HISS predicts that S5 Te1 Zr3 (P31m) has a calculated smallest direct gap of 2.127 eV.
DFT-PBEsol predicts that a neutral Zn-on-Mg antisite in Mg1 O4 Zn3 (Cmmm) (32-atom host supercell, chemical potentials taken from the elemental phases) has a defect formation enthalpy ΔH_f of 2.86 eV.
PET-OMAD-S (machine-learned potential) gives a neutral Ru-on-Hf antisite in HfRuRhIn (F-43m) (32-atom cell, from the pure elements) a defect formation enthalpy ΔH_f of 3.81 eV.
DFT-PBEsol gives a neutral Al vacancy defect (next to 4 Cu and 4 Ni) in Al4 Cu1 Ni3 (Pmmm) (32-atom simulation cell) a DOS near E_F (about ±0.4 eV) of 0.377 states/eV per atom.
r2SCAN+D3(BJ)-ATM predicts that Ag2 In1 S1 Se2 (Cc) has a DOS near E_F (about ±0.4 eV) of 0.522 states/eV per atom.
DFT (LDA) predicts that Sb incorporated on the Ge sublattice (site 4 of 4) in Fe2 Ge7 Y3 (P2/m) (site fraction 1/14) (remark: doubtful: the average over energy may be far from the value at the Fermi level itself, and can even change the other way) has a DOS near E_F (about ±0.4 eV) of 0.578 states/eV per atom.
DD-r2SCANH predicts that Zn substituting for Li in LiLuC2O6 (R-3) (1 in 4) (remark: doubtful: the moment doesn't fit the electron count, so bands are partly filled on this k-mesh) has a calculated largest E_g near the Fermi energy of 7.492 eV, a calculated E_LUMO − E_HOMO of 0.000 eV, a net spin magnetisation per cell of 0.750 Bohr magnetons and a maximum atom-resolved spin moment of 0.066 Bohr magnetons.
DFT-HSE06 gives the (10-11) surface of MgPd3Au3 (P63/m) (7.6 Å film) an E_vac − E_F of 4.46 eV.
DFT-PBEsol predicts that the neutral Cd self-interstitial in Cd2 S1 Se1 (I41/amd) (32-atom host supercell, chemical potentials taken from the elemental phases) has a defect formation enthalpy ΔH_f of 1.47 eV.
DFT-HSE06 predicts that a neutral Mn-on-Mg antisite in Mg3 Mn1 N3 (P3) (42-atom simulation cell) has a calculated largest E_g near the Fermi energy of 1.698 eV, a calculated E_LUMO − E_HOMO of 1.698 eV, a net spin magnetisation per cell of 5 Bohr magnetons and a maximum atom-resolved spin moment of 4.179 Bohr magnetons.
DFT (LDA) gives the Au3 In1 Sb2(1 0 0) surface (I4/mmm) (4.0 Å thick) (remark: doubtful) an E_vac − E_F of 4.85 eV.
DFT-r2SCAN gives Al1 Au1 Ca1 (P-62m) a ΔH_f of -0.70 eV/atom.